Formula, Space group, System, Functional, Remark, Result, observed
Mo3 S5 Te1, P3m1, -, GFN1-xTB (tight binding), doubtful: it relaxed to a cell whose proportions differ from the given one's by over 8%, bulk modulus 52 GPa, -
Ag2 Ca1 Cl6 Sn1, R3, -, r2SCAN+SOC, doubtful, hole mass (harmonic mean over directions) 1.770 m_e, -
Ag2 Ga1 In1 Se3 Te1, P1, -, MACE-MPA-0 (machine-learned potential), -, shear modulus (Hill average) 13.37 GPa; Young's modulus (Hill average) 36.14 GPa; highest zone-centre vibration of the computed cell 206.3 cm⁻¹; energy of mixing from Ag2In2TeSe3 and Ag2Ga2TeSe3 in the C2 structure -1.887 meV/atom; Poisson's ratio (Hill average) 0.351; longitudinal speed of sound in a polycrystal 3.258 km/s, -
CaAgO2, C2/m, -, HSE, -, volume 14 Å³/atom, -
O3 W1, Pbcm, uniaxial [100] strain of -1.5%, HSE, -, calculated smallest direct gap 2.747 eV, "unstrained O3 W1 (P21/c): smallest direct gap 3.5 eV (direct optical gap, photoelectrochemical)"
TaHfRu6, P4/mmm, -, HSE, -, volume 15 Å³/atom, -
Ge1 O3 Ti1, R-3, -, GGA-PBEsol, -, lowest optical phonon at the zone centre (negative if imaginary) 95.34 cm⁻¹, -
Y2ScInN4, Cmmm, +2.4% biaxial strain in the (001) plane, GGA-PBEsol, -, volume 14 Å³/atom, -
ScAlN2, R3m, -, optB88-vdW, -, volume 13 Å³/atom, -
Ag2 Cl6 Zr1, R-3, "biaxially strained by +2% in the (0001) plane, cell otherwise fixed", HSE06+D3(BJ), -, "calculated smallest direct gap 4.244 eV; energy relative to the unstrained cell 2.946 meV/atom; mean in-plane stress, positive in tension 0.927 GPa", -
Be2 Cd2 Se1 Te3, Fmm2, -, GGA-PBEsol, -, calculated band gap 1.3 eV, -
Cd1 K1 Li1 Te2, I-4m2, -, N12-SX, -, mean electron effective mass 0.18 m_e, -
Al1 Co2 Sc1, Fm-3m, -, PET-OMat-S (machine-learned potential), without LO-TO splitting, highest zone-center phonon frequency 311 cm-1, -
TiW2C2, Immm, -, GAM, -, formation energy 0.1 eV/atom, -
Gd1 Ir3 Pt2, P6/mmm, -, r²SCAN, -, bulk modulus 238 GPa, -
Bi1 S2 Sc3 Te4, R3m, -, r2SCAN+D3(BJ), without LO-TO splitting, highest zone-center phonon frequency 279 cm-1, -